First-principles data

wurtzite AlN [P63mc], lithium on the aluminum site complexed with scandium on the aluminum site, charge 0, spin 1, about Cs symmetry, nucleus: Li with 4 N at 1.91 to 2.16 Å, part of the defect, 2.15 Å from the atom with the most spin by PBEsol on HSE06 geometries => isotropic ⁷Li hyperfine coupling a -5.83 MHz, axial ⁷Li hyperfine coupling b (A∥ = a + 2b) -0.96 MHz, quadrupole coupling eQVzz/h of ⁷Li 0.25 MHz, net spin on the atom (in its Voronoi cell) 0.059 electrons
monoclinic Ga2O3, lithium on the gallium site complexed with silicon on the gallium site, charge 0, spin 1/2, on the Ga site with 4 O at a mean 1.84 Å and the Ga site with 4 O at a mean 1.84 Å, about C1 symmetry, nucleus: Li with 4 O at 1.86 to 1.99 Å, part of the defect, 1.99 Å from the atom with the most spin by PBEsol on HSE06 geometries => isotropic ⁷Li hyperfine coupling a -2.46 MHz, axial ⁷Li hyperfine coupling b (A∥ = a + 2b) 1.77 MHz, quadrupole coupling eQVzz/h of ⁷Li 0.16 MHz, net spin on the atom (in its Voronoi cell) -0.003 electrons
alpha-quartz O2Si [P3221], gallium on the silicon site complexed with lithium at an interstitial site, charge +1, spin 1/2, about C1 symmetry, nucleus: Li with 4 O at 1.93 to 2.00 Å, 1 Si at 2.59 Å and 1 Ga at 2.63 Å, part of the defect, 3.97 Å from the atom with the most spin by r2SCAN on HSE06 geometries (remark: HSE06, which gave the structure, may spread the hole too far) => isotropic ⁷Li hyperfine coupling a -0.33 MHz, axial ⁷Li hyperfine coupling b (A∥ = a + 2b) 0.35 MHz, quadrupole coupling eQVzz/h of ⁷Li -0.11 MHz, net spin on the atom (in its Voronoi cell) 0.000 electrons
monoclinic HfO2 [P21/c], Sn on Hf's site next to interstitial Li, charge 0, spin 1/2, about C1 symmetry, nucleus: Li with 5 O at 1.84 to 2.22 Å, 1 Sn at 2.40 Å and 2 Hf at 2.66 to 2.82 Å, part of the defect, 2.4 Å from the atom with the most spin by r2SCAN on HSE06 geometries (remark: this charge is never the stable one) => isotropic ⁷Li hyperfine coupling a 4.89 MHz, axial ⁷Li hyperfine coupling b (A∥ = a + 2b) 1.84 MHz, quadrupole coupling eQVzz/h of ⁷Li 0.18 MHz, net spin on the atom (in its Voronoi cell) 0.024 electrons